Calculated properties

When randomly placed Ru atoms on Al sites in Ru2Al3 [I4/mmm] (3.0 per 100 lattice sites, or 5% of the Al sites, begun with parallel moments) is calculated with DFT (PBEsol) (remark: relaxed without spin), the mean absolute value of the on-site magnetic moments m$_i$ is 0.00 μ_B and the highest absolute value of the atom-resolved magnetic moments m$_i$ is 1.20 μ_B.